crystal	symmetry	case	method	remark	result
rhombohedral GaBP$_2$	R3m, no. 160	(0001) plane strained biaxially by +3%, remaining dimensions unchanged	PBE+D3(BJ)	-	total energy per atom referenced to zero strain 20.69 meV per atom; average in-plane normal stress (+ tensile, − compressive) 6.629 GPa
InN (indium nitride)	-	[11$\bar{2}$0] axis strained uniaxially by +3.6%	PET-MAD-S 1.6 (machine-learned potential)	-	total energy per atom referenced to zero strain 9.003 meV per atom; uniaxial stress (tension positive) 5.219 GPa
ZnO (zinc oxide)	-	(0001) plane strained biaxially by +1.2%	SevenNet-l3i5 (machine-learned potential)	-	total energy per atom referenced to zero strain 2.245 meV per atom; average in-plane normal stress (+ tensile, − compressive) 2.393 GPa
Nowotny–Juza LiZnP	-	[111] axis strained uniaxially by -0.75%	r2SCAN+rVV10	-	total energy per atom referenced to zero strain 0.405 meV per atom; uniaxial stress (tension positive) -1.056 GPa
rock-salt PbTe	-	(001) plane strained biaxially by +1.5%	GFN1-xTB (tight binding)	-	total energy per atom referenced to zero strain 12.44 meV per atom; average in-plane normal stress (+ tensile, − compressive) 4.208 GPa
rhombohedral AlBP$_2$	R3m, no. 160	[11$\bar{2}$0] axis strained uniaxially by +2%	PET-OMat-S (machine-learned potential)	-	total energy per atom referenced to zero strain 2.955 meV per atom; uniaxial stress (tension positive) 2.976 GPa
tetragonal Pb$_2$SnS$_2$Se	I4/mmm, no. 139	(001) plane strained biaxially by +1.5%	GGA-PBEsol	-	total energy per atom referenced to zero strain 5.101 meV per atom; average in-plane normal stress (+ tensile, − compressive) 2.093 GPa
rock-salt PbSe	Fm$\bar{3}$m, no. 225	(111) plane strained biaxially by -1%	GGA-PBE	-	total energy per atom referenced to zero strain 1.361 meV per atom; average in-plane normal stress (+ tensile, − compressive) -0.725 GPa
layered LiCoO2	R-3m	+0.75% biaxial strain in the (0001) plane	GGA-PBEsol	-	total energy per atom referenced to zero strain 1.025 meV per atom; average in-plane normal stress (+ tensile, − compressive) 3.173 GPa
rhombohedral KO$_3$Br	R3m, no. 160	(0001) plane strained biaxially by +3.6%	SevenNet-0 (machine-learned potential)	-	total energy per atom referenced to zero strain 6.592 meV per atom; average in-plane normal stress (+ tensile, − compressive) 1.377 GPa
AlSb	F-43m	-3% uniaxial strain along [110]	PBE+D3	-	total energy per atom referenced to zero strain 6.908 meV per atom; uniaxial stress (tension positive) -2.484 GPa
rhombohedral NaInSe$_2$ (sodium indium selenide)	R$\bar{3}$m, no. 166	(0001) plane strained biaxially by -2.4%	SevenNet-l3i5 (machine-learned potential)	-	total energy per atom referenced to zero strain 8.352 meV per atom; average in-plane normal stress (+ tensile, − compressive) -2.321 GPa
rock-salt TiC	-	[111] axis strained uniaxially by -1%	MEAM (force field)	-	total energy per atom referenced to zero strain 1.120 meV per atom; uniaxial stress (tension positive) -3.321 GPa
orthorhombic ordered Ge$_{0.25}$Si$_{0.75}$	Fmm2, no. 42	[100] axis strained uniaxially by -1%	RPBE	-	total energy per atom referenced to zero strain 1.115 meV per atom; uniaxial stress (tension positive) -1.527 GPa
rock-salt MgSe	-	under uniaxial strain of +3% in the [110] direction, other dimensions fixed	PET-MAD-S 1.6 (machine-learned potential)	-	total energy per atom referenced to zero strain 6.866 meV per atom; uniaxial stress (tension positive) 3.480 GPa
orthorhombic ordered Si$_{0.5}$Ge$_{0.25}$Sn$_{0.25}$	Pmm2, no. 25	(001) plane strained biaxially by +1.5%	PET-OMAD-S (machine-learned potential)	-	total energy per atom referenced to zero strain 3.259 meV per atom; average in-plane normal stress (+ tensile, − compressive) 1.461 GPa
wurtzite ZnS	P63mc	-3% uniaxial strain along [0001]	Stillinger-Weber (force field)	-	total energy per atom referenced to zero strain 4.040 meV per atom; uniaxial stress (tension positive) -2.314 GPa
rutile-type SiO$_2$	-	[110] axis strained uniaxially by +1%	PBEsol+D3(BJ)	-	total energy per atom referenced to zero strain 1.466 meV per atom; uniaxial stress (tension positive) 5.843 GPa
rutile SnO$_2$	-	(001) plane strained biaxially by -4.5%	r2SCAN+D3(BJ)	-	total energy per atom referenced to zero strain 55.98 meV per atom; average in-plane normal stress (+ tensile, − compressive) -16.77 GPa
InP (indium phosphide)	-	[111] axis strained uniaxially by +1%	LAK	-	total energy per atom referenced to zero strain 0.848 meV per atom; uniaxial stress (tension positive) 1.129 GPa
c-BN	-	under uniaxial strain of +3.6% in the [001] direction, other dimensions fixed	GGA-PBE	-	total energy per atom referenced to zero strain 17.76 meV per atom; uniaxial stress (tension positive) 27.00 GPa
tetragonal BaCu$_2$Se$_2$ (barium copper selenide)	I4/mmm, no. 139	(001) plane strained biaxially by -1.5%, remaining dimensions unchanged	MACE-MPA-0 (machine-learned potential)	-	total energy per atom referenced to zero strain 3.515 meV per atom; average in-plane normal stress (+ tensile, − compressive) -1.753 GPa
A15 Nb3Sn	Pm-3n	+1.5% biaxial strain in the (001) plane	GGA-PBEsol	doubtful	total energy per atom referenced to zero strain 2.602 meV per atom
trigonal GaBPSb	P3m1, no. 156	[0001] axis strained uniaxially by -1.5%	AM05	-	total energy per atom referenced to zero strain 3.046 meV per atom; uniaxial stress (tension positive) -3.483 GPa